DFT results

Task: estimate the r2SCAN meta-GGA result for a single H atom inserted into amorphous Cu60Zr40 (2.05, 2.06, 2.13 and 2.15 Å from four nearby zirconium atoms, at one cell's lowest-energy site) (remark: a learned potential made the glass).
Answer: lowest of the three H vibrational frequencies with host atoms fixed 1040 cm^-1, frequency of the second-lowest of the three hydrogen vibrational modes with the host held fixed 1105 cm^-1 and ν_max of the three H modes (host fixed) 1176 cm^-1